According to RPBE, Mg transport along the Σ9 (221) symmetric [1-10]-tilt grain boundary in face-centered cubic Al (remark: the same calculation in r2SCAN missed its lab check; may depend on the cell's width) has a migration barrier of the pair of substitutional Mg and a vacancy on Al sites (along [1-10]) of 0.58 eV.